optB88-vdW//rev-vdW-DF2 gives the reaction 3 HfBr4(g) + 4 NH3(g) → Hf3N4(s) + 12 HBr(g) (remark: this method missed its lab check, putting depositions too far uphill) a ΔE_rxn (electronic) of 8.26 eV, a ΔG at 200 °C with each gas at 1 bar of 4.41 eV, a ΔG at 300 °C with each gas at 1 bar of 3.88 eV and a ΔG at 400 °C with each gas at 1 bar of 3.36 eV.